At the r2SCAN meta-GGA level, a neutral K vacancy (next to 2 F and 4 H) in K4H3F (I4/mmm) (32-atom cell) shows an average outward displacement of the defect's nearest neighbors of 0.185 Å and a displacement d_max of the most displaced host atom of 0.230 Å.